Computed values

monoclinic Mo3Nb7 in C2/m, cell parameters taken from Ta3Nb7 by PBEsol → near-Fermi-level density of states (DOS, window half-width ≈ 0.2 eV) 0.982 states/eV per atom
orthorhombic S2SnSr in Pmc21 by PBEsol → bulk elastic modulus 44 GPa
tetragonal Cu12In3Sn in P4/mmm by vdW-DF2 → near-Fermi-level density of states (DOS, window half-width ≈ 0.4 eV) 0.292 states/eV per atom
tetragonal Ga3NbV4 in I4/mmm by MS1 → near-Fermi-level density of states (DOS, window half-width ≈ 0.2 eV) 1.227 states/eV per atom
triclinic C4H6O2Se2 in P-1 by HSE06+D3(BJ) → calculated Eg (direct) 2.870 eV
tetragonal Ag3Ba2Se2Te2 in I4/mmm by LDA → near-Fermi-level density of states (DOS, window half-width ≈ 0.2 eV) 0.142 states/eV per atom
NbRh in Pmma by r2SCAN → near-Fermi-level density of states (DOS, window half-width ≈ 0.4 eV) 0.860 states/eV per atom
cubic Ca2IrNbO6 in Fm-3m by HLE17 (remark: doubtful) → harmonic mean of the directional hole effective masses 1.757 mₑ
rhombohedral Ni3SSeTl2 in R3m by MACE-MPA-0 (machine-learned potential) (remark: without LO-TO splitting) → ω_max(Γ) 346 1/cm
tetragonal CoCu8 in I4/mmm by GAM → calculated energy band gap 0.00 eV
monoclinic Al4Ga2N3P3 in Cm, -1% equibiaxial strain in (100) by PBEsol → E(ε) − E(0) 2.291 meV/atom, direction-averaged in-plane stress σip (positive for tension) -2.409 GPa
tetragonal AuRuTi4 in P4/mmm by WC → near-Fermi-level density of states (DOS, window half-width ≈ 0.2 eV) 0.632 states/eV per atom
tetragonal Al2GeTe in I-42d, at 4 GPa by PBEsol → volume per atom 25.0 Å^3/atom
Sc4CoPd2Zn in R-3m by MACE-MPA-0 (machine-learned potential) → volume per atom 17.6 Å^3/atom
BeAg2GeS4 in I-42m by PET-MAD-S 1.6 (machine-learned potential) (remark: without LO-TO splitting) → ω_max(Γ) 562 1/cm
CoV in Pm-3m by PBEsol+DMFT → calculated energy band gap 0.00 eV
cubic FNa3Te in Pm-3m, +1.5% equibiaxial strain in (001) by LMBJ → conduction-band effective mass 0.37 mₑ
hexagonal NiSe2 in P63/mmc by OFR2 (remark: doubtful: it includes the strain energy of another functional's geometry) → E − E_pyrite 132.4 meV/atom
monoclinic AsHg3I3 in Pm by PBEsol → bulk elastic modulus 13 GPa
Hf4ZrRh in P4/mmm, +0.5% uniaxial strain along [001] by PET-OMAD-S (machine-learned potential) → volume per atom 20.1 Å^3/atom
Pb2TeSe in P4mm by PBEsol → formation enthalpy -0.29 eV atom⁻¹
MnC18N5H16O4 in P-1, +4.5% uniaxial strain along [001] by mBEEF → net magnetic moment μ 0.09 μB/atom
trigonal Co3GeMn2 in P-3m1, at 6 GPa by HSE06 (remark: doubtful: the cell isn't fully relaxed) → volume per atom 12.0 Å^3/atom
orthorhombic C3Ta2Zr in Immm by PBEsol → volume per atom 11.5 Å^3/atom